Compound, Space group, Functional, Remark, Energy of formation [eV per atom]
VFePtPd, I-4m2, SevenNet-l3i5 (machine-learned potential), -, -0.25
CrTe2I, C2/m, rVV10, -, -0.29
Fe5Ir, "P4/mmm, No. 123", optB88-vdW, doubtful: it includes the strain energy of another functional's geometry, -0.02
CaZn4Al2, "I4/mmm, No. 139", r2SCAN, -, -0.15
SnP2, "Pa-3, No. 205", SG4, doubtful: it includes the strain energy of another functional's geometry, -0.05
MoWVSe6, "Cm, No. 8", vdW-DF-C09, doubtful: it includes the strain energy of another functional's geometry, -0.62
Ti3NbCo8Al4, "Pm-3m, No. 221", AM05, doubtful: it includes the strain energy of another functional's geometry, -0.55
SrIn8, "I4/mmm, No. 139", HSE06, doubtful: it includes the strain energy of another functional's geometry, -0.15